With ωB97X-D3(BJ), we obtain for the gas-phase ligand exchange Ru(CH3)Cp(CO)2 + BH3 → RuHCp(CO)2 + BH2CH3 a r(Ru–H) for the bond formed in the first product of 1.58 angstrom, a Mayer's bond order for the new ruthenium-hydrogen bond in the first-listed product of 0.82, a Hirshfeld atomic charge of ruthenium in product 1 of 0.26 e, a length of the new boron–carbon bond in the second reaction product of 1.56 angstrom, a BO_Mayer(B–C) of the new bond in product 2 of 1.16 and a Hirshfeld charge on B in the second product of 0.18 e.